## the gas-phase reaction TiCp(NMe2)3 + H2 → TiH(NMe2)3 + CpH
PBE0-D3(BJ) results
remark: not checked against measurements
ΔH_rxn at 298 K: 136.6 kJ mol⁻¹
reaction entropy ΔSr (298 K, 1 bar): 69 J/(mol K)

## the gas-phase reaction BMe2Et → BHMe2 + C2H4
ωB97M-V//PBE0-D3(BJ) results
remark: not checked against measurements
ΔH_rxn at 298 K: 138.7 kJ mol⁻¹
reaction Gibbs energy, ΔrG, at T = 298 K and p = 1 bar: 93 kJ mol⁻¹
reaction Gibbs energy, ΔrG, at T = 500 K and p = 1 bar: 61 kJ mol⁻¹
reaction Gibbs energy, ΔrG, at T = 700 K and p = 1 bar: 30 kJ mol⁻¹